First-principles data

Within N12, PdAu2Sn4 (R-3m) (on the lattice of PdAu2In4) is found to have a DOS within ~0.2 eV of EF of 0.404 states/eV per atom. BaSiF6 (R-3) was studied in DFT-PBEsol, where its extinction coefficient at 193 nm equals 0.000. Within DFT-HSE06, ScNb2O6 (P21) is found to have a DOS within ~0.4 eV of EF of 0.216 states/eV per atom. Within r²SCAN+D3(BJ), C8H24In2N2 (P21/c) (on the lattice of C8H24Al2N2) is found to have a calculated E_gap of 4.59 eV. Within DFT-r2SCAN, Cd2Hg3Se2TeS2 (Pm) is found to have a minimum distance from Te to its nearest neighbors of 2.796 Å and a maximum first-shell Te–neighbour separation r_max of 2.833 Å. Within DFT-r2SCAN, Cd2ZnSSe2 (Cmc2_1) is found to have a V/N of 25.4 A^3/atom. LiAlC4N4 (P-43m) was studied in PET-OMAD-S+D3(BJ) (machine-learned potential), where its polycrystalline longitudinal sound velocity equals 5.526 km s⁻¹, its polycrystalline transverse sound velocity equals 1.225 km s⁻¹ and its Debye temperature ΘD from the average sound velocity equals 152.4 K. Within DFT-PBEsol, Au3Ni5 (I-4m2) is found to have a DOS within ~0.2 eV of EF of 1.498 states/eV per atom, a spin polarization near EF of -72.64 %, a GH of 61.66 GPa, a Hill-averaged Young's modulus of 167.9 GPa, an elastic stiffness coefficient c11 of 248.0 GPa and an elastic stiffness coefficient c12 of 185.7 GPa.